Simulation summary

Sr2LuTaO6 (P21/c) was studied in HSE06, where its calculated least direct gap equals 5.53 eV, its calculated band gap with spin-orbit coupling equals 5.42 eV, its density equals 7.56 g/cm³ and its energy above competing phases equals -46 meV/atom.